First-principles data

Formula & Space group & Case & Functional & Remark & ω$_{max}$(Γ) [cm-1] \\
\hline
HfSeS & P-3m1 & +1.5% biaxial strain in the (0001) plane & PBE+D3(BJ) & without LO-TO splitting & 312 \\